matlockite-type SrFCl (P4/nmm), (100) surface, 10.4 Å film by HSE06@PBE → theoretical minimum direct band gap 6.425 eV
MgO2Zn (P3m1), Ni_Zn, sublattice concentration 1/9 by BLYP (remark: doubtful: it includes the strain energy of another functional's geometry) → ΔE_sub 2.43 eV
SnSi3Ge4 (Pmm2), neutral Sn-on-Ge antisite (next to 4 Si), 32-atom cell, from the pure elements by DFT-PBEsol → E_form 0.27 eV
CoNiSi4 (R-3m), (11-20) surface, 7.5 Å film by DFT-PBE → work function φ 4.97 eV
Ga4Al2P3As3 (P3m1), Si substituting for P (site 3 of 3), 1 in 9 by rSCAN (remark: doubtful: it includes the strain energy of another functional's geometry) → ΔE_sub 2.13 eV
B2NbTi (Amm2), V_Nb×, 28-atom supercell, elemental reference states by rev-vdW-DF2 (remark: doubtful: it includes the strain energy of another functional's geometry) → E_form 5.01 eV
GeS2Se2Sn (P2/m) by PBE+D3(BJ) → G_VRH 23.03 GPa, VRH-averaged elastic modulus E 57.64 GPa, Poisson's ratio from the Hill-averaged bulk and shear moduli 0.252
Ga3InS4 (P3m1), V_In×, supercell size: 32 atoms by DFT (LDA) (remark: doubtful: the moment doesn't fit the electron count, so bands are partly filled on this k-mesh) → net spin magnetisation per cell 0.778 μ_B, maximum local spin moment 0.145 μ_B
Si2TaTi (1 0 0) surface (Immm), 8.9-Å-thick slab by DFT-PBE → surface energy 2.00 J/m²
Al3N4Sc (Pm-3m) by DFT-PBEsol (remark: doubtful) → energy relative to the composition-weighted average of ScN and AlN in their Fm-3m forms 152.3 meV/atom
Bi3SbSe3Te3 (Pm), sheet, 2 layers by PBE+D3(BJ) → mean nearest-neighbor separation 2.916 Å, distance between the outermost atomic planes 17.61 Å, average interlayer spacing 9.960 Å
Ba2Si6Sr (0 1 0) surface (C2/m), 6.0-Å-thick slab by MACE-MPA-0 (machine-learned potential) → surface energy 0.57 J/m²
ReRu (P-3m1), (10-10) surface, 4.8 Å film by DFT-PBE → electronic density of states near the Fermi level (within about 0.2 eV) 1.241 states/eV per atom
C2HfTa (1 1 0) surface (P4/mmm), 9.0-Å-thick slab by DFT-PBEsol → surface energy 1.76 J/m²
rock-salt BaTe (Fm-3m), (110) surface, 5.0 Å film by PBE+D3 → CBM depth below vacuum 1.72 eV; vs experimental value: BaTe (cubic, Fm-3m): electron affinity = 1.43 eV (298 K)
InN3ScY (I4mm), Ti_Sc, sublattice concentration 1/5 by DFT-PBE (remark: doubtful) → net spin magnetisation per cell 0.184 μ_B, maximum local spin moment 0.068 μ_B
C5Ta2Zr3 (1 0 0) surface (R-3m), 8.4-Å-thick slab by DFT (r2SCAN) → work function φ 4.66 eV
Co2GeS2Se (P21) by DFT-PBEsol → formation energy per atom -0.48 eV per atom
CsSrBrCl2 (P4mm) by rev-vdW-DF2 (remark: doubtful: the cell and its end members may not have kept one structure) → energy relative to the composition-weighted average of CsSrCl3 and CsSrBr3 in their Cm forms 0.663 meV/atom
Cu2GaInO4 (Pnnm) by DFT-PBEsol (remark: doubtful: it includes the strain energy of another functional's geometry) → formation energy per atom -1.23 eV per atom
K3Na (Fm-3m) by DFT-PBEsol → electronic density of states near the Fermi level (within about 0.4 eV) 0.665 states/eV per atom, G_VRH 1.50 GPa, VRH-averaged elastic modulus E 4.04 GPa, alloy formation energy referenced to the Im-3m phases of potassium and sodium 14.97 meV/atom, Poisson's ratio from the Hill-averaged bulk and shear moduli 0.345
Ti2Zn3Rh3 (Fmmm) by PET-OMAD-S (machine-learned potential) → bulk modulus K 174 GPa
Ge2Si2TaTi (1 0 0) surface (C2), 4.3-Å-thick slab by DFT-PBEsol → surface energy 1.65 J/m²
Li2BiSbO6 (R3), neutral Li-on-Bi antisite, 40-atom cell by DFT-PBEsol → average nearest-neighbor outward relaxation at the defect site -0.058 Å, maximum host-atom displacement 0.433 Å